DFT results

Q: What does SOGGA give for a (001) slab of orthorhombic Ga6Co5 (Immm, #71) (12.0 Å thick film)?
A: The density of states within about 0.2 eV of the Fermi energy is 0.550 states/eV per atom.

Task: estimate the DFT (PBEsol) result for a (100) slab of tetragonal GaZn2AgO4 (I-42m, #121) (9.6 Å thick film).
Answer: IP 6.84 eV

Task: estimate the r²SCAN+rVV10 result for a (100) slab of orthorhombic AuV2S4 (Imm2, #44) (6.3 Å thick film).
Answer: density of states within about 0.2 eV of the Fermi energy 0.263 states/eV per atom

Q: What does HSE12 give for tetragonal PtIr9W2 (P4/mmm, #123)?
A: The density of states within about 0.4 eV of the Fermi energy is 0.381 states/eV per atom.

Task: estimate the HSE06 hybrid DFT result for the point defect Ba_i (q = 0) in trigonal Ta3BaK2O9 (P-3m1, #164) (simulation box of 30 atoms).
Answer: density of states within about 0.4 eV of the Fermi energy 0.167 states/eV per atom

Q: What does rVV10 give for tetragonal U2PN2 (I4/mmm, #139)?
A: The volume per atom is 16.9 Å³/atom.

Q: What does PBEsol+DMFT give for Mg3Ni4P4 (C2/m)?
A: The maximum long-time d-shell magnetic moment in the paramagnetic phase is 0.058 μB and the maximum short-time (τ = 0) d-shell moment is 0.963 μB.

Task: estimate the PET-OMat-S (machine-learned potential) result for a (010) slab of orthorhombic Ni4PtCo2 (Imm2, #44) (7.0 Å thick film).
Answer: specific surface energy 2.35 J/m²

Q: What does r2SCAN meta-GGA give for monoclinic HgCdZn2Te3Se (Cm, #8)?
A: The volume per atom is 30.2 Å³/atom.

Q: What does mBEEF give for a (110) slab of tetragonal AgPdZr (I4mm, #107) (7.4 Å thick film)?
A: The work function is 4.25 eV.

Q: What does r2SCAN meta-GGA give for the (100) surface of LaPtGe3 (P2/m) (4.2 Å film)?
A: The work function is 3.61 eV.

Q: What does r2SCAN meta-GGA give for the point defect P_Te in tetragonal MnCd4Se4Te (I-4, #82) (1 out of 4)?
A: The unit cell dimension a is 9.698 Å, the unit cell dimension c is 6.102 Å, the avg. dopant–NN distance (4 neighbors) is 2.497 Å and the lattice volume change on a per-atom basis is -1.791 %.

Q: What does r²SCAN+rVV10 give for cubic Al2AgNi (Fm-3m, #225)?
A: The density of states within about 0.4 eV of the Fermi energy is 0.254 states/eV per atom and the energy relative to the composition-weighted average of NiAl and AgAl in their Pm-3m forms is 40.55 meV atom⁻¹.

Task: estimate the DFT (PBEsol) result for monoclinic Ga3AlMg2Ge2N8 (Cm, #8).
Answer: volume per atom 11.5 Å³/atom

Task: estimate the DFT (PBEsol) result for a (10-10) slab of trigonal Ag2LaLiP2 (P-3m1, #164) (14.8 Å thick film).
Answer: IP 4.55 eV

Q: What does DFT (PBEsol) give for a (11-20) slab of hexagonal GaMg3 (P-6m2, #187) (4.8 Å thick film)?
A: The density of states within about 0.2 eV of the Fermi energy is 0.462 states/eV per atom.

Task: estimate the TM result for the point defect Ni_N in orthorhombic CN (Pnnm, #58) (1 out of 24) (remark: doubtful).
Answer: computed widest DOS gap near the Fermi level EF 1.215 eV

Q: What does r²SCAN+rVV10 give for orthorhombic PtSnO4 (Cmmm, #65)?
A: The volume per atom is 11.4 Å³/atom.

Task: estimate the r2SCAN meta-GGA result for cubic In3AlPt4Ta4 (P-43m, #215).
Answer: hole conductivity effective mass (directional harmonic mean) 0.247 m₀, isotropic shear modulus μ (Hill approximation) 76.96 GPa, polycrystalline Young's modulus (Hill) 201.9 GPa, energy relative to the composition-weighted average of TaPtAl and TaPtIn in their F-43m forms 1.509 meV atom⁻¹, polycrystalline Poisson's ratio ν (Hill average) 0.312 and longitudinal wave velocity of the polycrystalline aggregate 4.613 km s⁻¹

Q: What does r²SCAN+SOC give for a (10-10) slab of trigonal Ga2Au2MgSr (P-3m1, #164) (15.4 Å thick film)?
A: The density of states within about 0.2 eV of the Fermi energy is 0.442 states/eV per atom.

Q: What does HISS+SOC give for a 2D sheet of hexagonal Ta3TeI7 (P63mc, #186) (thickness 1 layer) (remark: doubtful)?
A: The electron affinity is 4.25 eV.

Task: estimate the r²SCAN+SOC result for monoclinic NiCo3P4 (Pm, #6).
Answer: density of states within about 0.4 eV of the Fermi energy 0.513 states/eV per atom

When GaInO3 (β-Ga2O3 type, C2/m) is measured, the band gap is 3.3 eV (approximate).
Q: What does HSE12s give for hexagonal GaInO3 (P63/mmc, #194)?
A: The computed widest DOS gap near the Fermi level EF is 3.625 eV and the computed E_gap (HOMO-LUMO) is 3.625 eV.

Q: What does HSE06 hybrid DFT give for Ga2BP3 (P3m1)?
A: The E_form is -0.26 eV per atom.

Task: estimate the PBEsol+DMFT result for tetragonal Al2Rh3Fe (P4/mmm, #123).
Answer: maximum long-time d-shell magnetic moment in the paramagnetic phase 2.938 μB and maximum short-time (τ = 0) d-shell moment 3.069 μB

Q: What does DFT (PBEsol) give for a (110) slab of tetragonal W2NbSi6 (I4/mmm, #139) (4.5 Å thick film)?
A: The specific surface energy is 2.39 J/m².

Q: What does r2SCAN meta-GGA give for the (110) surface of Sc5AuAl4 (P4/mmm) (9.5 Å film)?
A: The work function is 3.60 eV.

Task: estimate the HSE06 hybrid DFT result for a (100) slab of tetragonal Al5Pd2Zr (I4/mmm, #139) (4.1 Å thick film).
Answer: work function 4.31 eV

Q: What does DFT-LDA give for the (001) surface of Ti5WRu6 (Immm) (6.5 Å film)?
A: The work function is 4.42 eV.

Q: What does SG4 give for Cs5Na3Te8 (Cm) (remark: doubtful: the cells may differ in a second way, such as a distortion that only some of them made, so their differences needn't come from the stated change)?
A: The volume per atom is 40.1 Å³/atom.

Q: What does SOGGA give for the point defect V_Ga (q = 0) (site 2 of 5) in tetragonal Ga12ZrSc3 (P4/mmm, #123) (simulation box of 32 atoms) (remark: doubtful)?
A: The density of states within about 0.4 eV of the Fermi energy is 0.354 states/eV per atom.

Q: What does SevenNet-l3i5 (machine-learned potential) give for triclinic Pd13Rh2 (P-1, #2)?
A: The lowest optical-branch frequency at the BZ center (negative for an imaginary mode) is 83.70 cm-1.